First-principles data

Calculations on a neutral Co-on-Al antisite (site 1 of 3) in NbCo4Al5 (P4/mmm) (40-atom cell, from the pure elements) with AM05 (remark: doubtful: it includes the strain energy of another functional's geometry) yield a defect formation energy of 2.08 eV.
Calculations on the point defect Sc_{Ga}^0 in cubic Ga2Sc6O (Fm-3m, cubic) (36 atoms per supercell, pure elements as reference) with DFT-PBEsol yield a defect formation energy of 2.20 eV.